[r2SCAN] IrAu2Sn6 (Immm, #71): volume-normalized absorption cross section of a small nanosphere in water (400–700 nm) = 15 μm²/μm³, volume-normalized absorption cross section of a small nanosphere in water (700–1350 nm) = 4.1 μm²/μm³
[r2SCAN+rVV10 shifted to the HSE06 gap] C10H15Cl (P-1, #2): RI at 589 nm (vibration direction 10° from b) = 1.66, refractive index at 27° from [001] at a wavelength of 589 nm = 1.66, principal refractive index at 589 nm (33° from a) = 1.72
[r2SCAN+rVV10 shifted to the HSE06 gap] C16H22Cl2N2O6PdS2 (P-1, #2): photon energy at which the direct absorption coefficient reaches 1 μm⁻¹ = 3.93 eV, computed E_onset − E_g = 0.19 eV, photon energy at which the direct absorption coefficient reaches 10 μm⁻¹ = 4.64 eV, linear absorption coefficient (direct transitions, 589 nm) = 0.00 per μm, ideal solar conversion efficiency of a 0.5 micron thick PV cell without phonon-assisted absorption = 0.1 %
[HSE06] AlMoSbO6 (P-31c, #163): computed direct band gap = 1.95 eV
[r2SCAN+rVV10] In5As3S3 (Pmm2, #25): band center ε_4p − E_VBM of occupied As states = -2.58 eV, occupation n_3p per S atom = 4.6, band center ε_3p − E_VBM of occupied S states = -2.55 eV
[HSE06] Rb2PoTe3O12 (R-3m, #166): computed E_g = 3.1 eV
[r2SCAN] BaSrAl4 (F-43m): color coordinate L* = 81, a* coordinate in CIELAB color space = 2, b* (CIELAB color) = 1, chroma C* = 3
[r2SCAN] La5AgAl4 (P4/mmm, #123): bulk modulus = 51 GPa